Computed values

Formula & System & Theory & Remark & Energy relative to the polar orthorhombic Pca2_1 phase [meV per formula unit] \\
\hline
Gd-doped monoclinic Hf$_{0.75}$Zr$_{0.25}$O$_2$ (P21/c) with Gd on 12.5% of cation sites and charge-compensating vacancies on 3.12% of O sites & zero stress, one Hf$_{21}$Zr$_7$Gd$_4$O$_{62}$ special quasirandom structure (SQS) & DFT-LDA & not checked against measurements & -14.6 \\
Tb-doped orthorhombic Pbcn HfO$_2$ with 6.25% of cation sites doped and charge-compensating O vacancies on 1.56% of O sites & zero stress, one Hf$_{30}$Tb$_2$O$_{63}$ special quasirandom structure (SQS) & r²SCAN & not checked against measurements & 48.2 \\
Si-doped t-Hf$_{0.5}$Zr$_{0.5}$O$_2$ (P42/nmc) with 3.12% cation substitution and 3.12% of O sites vacant, the vacancies left uncompensated & zero stress, one Zr$_{16}$Hf$_{15}$SiO$_{62}$ special quasirandom structure (SQS) & GGA-PBEsol & the same calculation in r2SCAN+rVV10 missed its lab check & 24.8 \\
tetragonal (P42/nmc) Hf0.5Zr0.5O2 with Ho on 18.8% of the cation sites and compensating vacancies on 4.69% of the O sites & stress-free, one quasi-random Hf13Zr13Ho6O61 cell & GGA-PBEsol & the same calculation in r2SCAN+rVV10 missed its lab check; the polar phase is strongly distorted; a more distorted form of the stress-free polar phase is lower; the tetragonal cell is distorted, and is tetragonal only on average; nearer to cubic than to tetragonal & -65.6 \\
non-polar orthorhombic (Pbcn) HfO2 with La on 6.25% of the cation sites and compensating vacancies on 1.56% of the O sites, with the dopants filling adjacent cation planes in turn, normal to the polar phase's b axis & stress-free, Hf30La2O63 cell & r²SCAN+rVV10 & not checked against measurements & 67.7 \\
ZrO$_2$:V,N (P21/c monoclinic) with 6.25% cation-site V and 3.12% anion-site N & zero stress, one Zr$_{30}$V$_2$O$_{62}$N$_2$ special quasirandom structure (SQS) & HSE06 on r²SCAN+rVV10 geometries & not checked against measurements & -62.5 \\
Tm-doped monoclinic Hf$_{0.5}$Zr$_{0.5}$O$_2$ (P21/c) with Tm on 18.8% of cation sites and charge-compensating vacancies on 4.69% of O sites & zero stress, one Hf$_{13}$Zr$_{13}$Tm$_6$O$_{61}$ special quasirandom structure (SQS) & HSE06 on r²SCAN+rVV10 geometries & not checked against measurements; the polar phase is strongly distorted & -37.7 \\
Hf$_{0.5}$Zr$_{0.5}$O$_2$ in the tetragonal P42/nmc phase with 9.38% gallium and 9.38% vanadium substitution on the cation sublattice & zero stress, one Hf$_{13}$Zr$_{13}$Ga$_3$V$_3$O$_{64}$ special quasirandom structure (SQS) & HSE06 on r²SCAN+rVV10 geometries & the same calculation in r2SCAN+rVV10 missed its lab check; the tetragonal cell is distorted, and is tetragonal only on average & -45.5 \\
monoclinic (P21/c) HfO2 with Si on 3.12% of the cation sites and Sn on 3.12% of the cation sites & stress-free, one quasi-random Hf30SiSnO64 cell & DFT-LDA & not checked against measurements & -45.4 \\
ZrO$_2$ in the tetragonal P42/nmc phase with 6.25% magnesium and 6.25% molybdenum substitution on the cation sublattice & zero stress, one Zr$_{28}$Mg$_2$Mo$_2$O$_{64}$ special quasirandom structure (SQS) & GGA-PBEsol & the same calculation in r2SCAN+rVV10 missed its lab check & 2.1 \\
Hf$_{0.5}$Zr$_{0.5}$O$_2$:Sc,F (P21/c monoclinic) with 3.12% cation-site Sc and 1.56% anion-site F & zero stress, one Zr$_{16}$Hf$_{15}$ScO$_{63}$F special quasirandom structure (SQS) & HSE06 on r²SCAN+rVV10 geometries & not checked against measurements & -64.8 \\
(Al, W):HfO$_2$, antipolar orthorhombic Pbca, Al/(all cations) = 6.25%, W/(all cations) = 3.12% & zero stress, one Hf$_{29}$Al$_2$WO$_{64}$ special quasirandom structure (SQS) & r²SCAN+rVV10 & not checked against measurements & -3.8 \\